{"compound": "BiSb3Te6", "space_group": "Cm", "system": "interstitial Sb, in the growth that favours it most", "method": "r²SCAN+rVV10 with HSE06 band edges", "remark": "further charges may be stable", "formation energy (E_F = E_g/2) [eV]": 1.83}
{"compound": "monoclinic Tm₄O₇BCl", "space_group": "P2₁/c", "system": "O self-interstitial, in the growth that favours it most", "method": "r²SCAN with HSE06 band edges", "formation energy (E_F = E_g/2) [eV]": 0.89}
{"compound": "double perovskite ScBa₂SbO₆", "system": "vacancy on the Sb sublattice, in the growth that favours it most", "method": "r²SCAN with HSE06 band edges", "remark": "further charges may be stable", "formation energy (E_F = E_g/2) [eV]": 3.04}
{"compound": "rhombohedral Bi₃Mg₃La", "space_group": "R3̄", "system": "Ce incorporated on the La sublattice, in the growth that favours it most", "method": "r²SCAN+rVV10 with HSE06 band edges", "formation energy (E_F = E_g/2) [eV]": -0.01}
{"compound": "rock-salt MgSe", "space_group": "Fm-3m", "system": "interstitial Li, in the growth that favours it most", "method": "r²SCAN with HSE06 band edges", "formation energy (E_F = E_g/2) [eV]": 0.41}
{"compound": "anatase (TiO₂)", "system": "O self-interstitial, in the growth that favours it most", "method": "r²SCAN with HSE06 band edges", "remark": "further charges may be stable", "formation energy (E_F = E_g/2) [eV]": 2.52}
{"compound": "cubic La₂SrO₄", "space_group": "Fd3̄m", "system": "Zr incorporated on the La sublattice, in the growth that favours it most", "method": "r²SCAN with HSE06 band edges", "remark": "further charges may be stable", "formation energy (E_F = E_g/2) [eV]": -1.26}
{"compound": "trigonal Ca₂SrP₂", "space_group": "P3̄m1", "system": "Ca self-interstitial, in the growth that favours it most", "method": "r²SCAN+rVV10 with HSE06 band edges", "remark": "further charges may be stable", "formation energy (E_F = E_g/2) [eV]": -0.09}
{"compound": "3C-SiC", "space_group": "F-43m", "system": "interstitial Ni, in the growth that favours it most", "method": "r²SCAN with HSE06 band edges", "remark": "further charges may be stable", "formation energy (E_F = E_g/2) [eV]": 4.20}
{"compound": "rhombohedral SrBaO₂", "space_group": "R3̄m", "system": "La incorporated on the Sr sublattice, in the growth that favours it most", "method": "r²SCAN with HSE06 band edges", "formation energy (E_F = E_g/2) [eV]": -1.85}
{"compound": "příbramite (CuSbSe2)", "space_group": "Pnma", "system": "interstitial Sb, in the growth that favours it most", "method": "r²SCAN+rVV10 with HSE06 band edges", "remark": "further charges may be stable", "formation energy (E_F = E_g/2) [eV]": 1.91}
{"compound": "tetragonal GaMg₂AgTe₄", "space_group": "I4̄2m", "system": "interstitial H, in the growth that favours it most", "method": "r²SCAN+rVV10 with HSE06 band edges", "formation energy (E_F = E_g/2) [eV]": 1.86}
{"compound": "CuAu-ordered AlCuS₂", "system": "Mg incorporated on the Al sublattice, in the growth that favours it most", "method": "r²SCAN with HSE06 band edges", "remark": "further charges may be stable", "formation energy (E_F = E_g/2) [eV]": -0.26}
{"compound": "orthorhombic CdGeAsP", "space_group": "I2₁2₁2₁", "system": "In incorporated on the Cd sublattice, in the growth that favours it most", "method": "r²SCAN with HSE06 band edges", "formation energy (E_F = E_g/2) [eV]": 0.20}
{"compound": "tetragonal ZnAgAsO₄", "space_group": "I4̄", "system": "As antisite on the Zn site, in equilibrium with the phases into which the crystal would decompose", "method": "r²SCAN with HSE06 band edges", "remark": "further charges may be stable", "formation energy (E_F = E_g/2) [eV]": 1.79}
{"compound": "beta-AlF₃", "system": "O incorporated on the F sublattice, site 4c at 0 0.03 0.25, in the growth that favours it most", "method": "r²SCAN with HSE06 band edges", "formation energy (E_F = E_g/2) [eV]": 1.85}
{"compound": "Rh2O3(II)-type Ga₂O₃", "system": "interstitial Li, in the growth that favours it most", "method": "r²SCAN with HSE06 band edges", "formation energy (E_F = E_g/2) [eV]": 3.13}
{"compound": "hexagonal MoSeS", "space_group": "P6̄m2", "system": "vacancy on the Se sublattice, in the growth that favours it most", "method": "r²SCAN+rVV10 with HSE06 band edges", "formation energy (E_F = E_g/2) [eV]": 1.59}
{"compound": "Y3BiO7", "space_group": "P-1", "system": "Mg on Y's site, site 2i at 0.46 0.99 0.25, in equilibrium with the phases into which the crystal would decompose", "method": "r²SCAN with HSE06 band edges", "formation energy (E_F = E_g/2) [eV]": 1.35}
{"compound": "brownmillerite In₂Sr₂O₅", "space_group": "Ima2", "system": "Li incorporated on the Sr sublattice, in the growth that favours it most", "method": "r²SCAN with HSE06 band edges", "remark": "further charges may be stable", "formation energy (E_F = E_g/2) [eV]": 1.13}
{"compound": "AgCu2SbS4", "space_group": "I-42m", "system": "Sb vacancy, in the growth that favours it most", "method": "r²SCAN with HSE06 band edges", "remark": "further charges may be stable", "formation energy (E_F = E_g/2) [eV]": 1.35}
{"compound": "orthorhombic BaB₂Se₄", "space_group": "Cccm", "system": "N incorporated on the Se sublattice, site 8l at 0.25 0.89 0, in the growth that favours it most", "method": "r²SCAN+rVV10 with HSE06 band edges", "formation energy (E_F = E_g/2) [eV]": 3.00}
{"compound": "orthorhombic Zn₂MgO₃", "space_group": "Imm2", "system": "Ho incorporated on the Zn sublattice, in the growth that favours it most", "method": "r²SCAN with HSE06 band edges", "formation energy (E_F = E_g/2) [eV]": 0.25}
{"compound": "monoclinic VMgBiO₅", "space_group": "P2₁/c", "system": "N incorporated on the O sublattice, site 4e at 0.3 0.57 0.83, in the growth that favours it most", "method": "r²SCAN with HSE06 band edges", "formation energy (E_F = E_g/2) [eV]": 3.04}